Calculated properties

At the GGA-PBE level, a Ge1 Mg1 N2(11-20) slab [P3m1] (film 9.6 angstroms in thickness) (remark: doubtful: it includes the strain energy of another functional's geometry) shows a surface energy of 1.01 J/m2.
According to LDA, an Al2 As1 In3 P4(11-20) slab [R3m] (film 8.1 angstroms in thickness) has an electron affinity of 4.30 eV.
At the r²SCAN level, a Fe3 Mn2(0 0 1) slab [Fmmm] (film 9.9 angstroms in thickness) shows a computed band gap of 0.00 eV.
According to GGA-PBEsol, Au_Pd (site 2 of 3) in Pd4 Y3 [R-3] (1 of 16 replaced) has a density of states within about 0.4 eV of the Fermi level of 0.548 states/eV per atom.
According to GGA-PBEsol, a Mo2 Nb1(10-10) slab [P-3m1] (film 7.9 angstroms in thickness) (remark: doubtful: the cells may differ in a second way, such as a distortion that only some of them made, so their differences needn't come from the stated change) has a surface energy of 2.67 J/m2.
According to GGA-PBE, a body-centered tetragonal In(0 0 1) slab (film 9.1 angstroms in thickness) has a surface energy of 0.39 J/m2. In experiments on In (I4/mmm), the mean surface energy is 0.674 J/m² (high temperature, near melting point).
According to GGA-PBE, a R8 Ge(11-20) slab (H-capped slab of thickness 7.5 Å) has a surface energy relative to the bulk and H2 molecules of 0.463 J/m².
According to GGA-PBE, the (010) surface of HfSiO4 [Cmmm] (13.0 Å film) has an electron affinity of 5.78 eV.
At the PET-OMAD-S+D3(BJ) (machine-learned potential) level, Bi_Sn in Pt1 S4 Sn1 [P-3m1] (doped at 1 in 4, biaxially strained by +2% in the (0001) plane) shows a substitution energy of 1.01 eV.
At the GGA-PBEsol level, Br_S (site 2 of 3) in C1 Na2 S1 Sr2 [P-6] (1 of 6 replaced) shows a lattice constant a of 7.210 Å, a lattice constant c of 8.764 Å, a mean distance from the doped site to its 9 nearest neighbours of 3.186 Å and a change in volume per atom of 1.921 %.
According to LDA, an atomically thin sheet of Co1 Fe1 Se1 Te1 [Pmm2] (3L) (remark: doubtful) has a work function of 4.06 eV.
According to PET-OMAD-S (machine-learned potential), a C2 Si1 Zr1(11-20) slab [P6_3mc] (film 6.7 angstroms in thickness) has a surface energy of 1.41 J/m2.
At the PBE+U level, Nb1 O8 V3 [C222] shows a net moment of 0.33 μB/atom.
At the AM05 level, a neutral Sn vacancy in HfSn2GeO8 [Immm] (24-atom cell, from the pure elements) (remark: doubtful: it includes the strain energy of another functional's geometry) shows a defect formation energy of 10.63 eV.
According to GGA-PBEsol, Sn_Ga in Ca1 Ga1 [Cmcm] (doped with 8.33% tin) has a lattice constant a of 4.054 Å, a lattice constant b of 11.45 Å, a lattice constant c of 4.363 Å, a mean distance from the doped site to its 2 nearest neighbours of 2.793 Å and a change in volume per atom of 2.079 %.
According to SevenNet-l3i5 (machine-learned potential), Mo1 O3 [P6/mmm] has an elastic constant C44 of 44.79 GPa.